* YCr4Cu3O12 in Im-3: rMS-RPBEl (remark: doubtful) near-Fermi-level density of states (DOS, window half-width ≈ 0.4 eV) 0.377 states/eV per atom, spin polarisation of the electronic states near the Fermi level 48.14 %, maximum site-projected spin moment 2.157 Bohr magnetons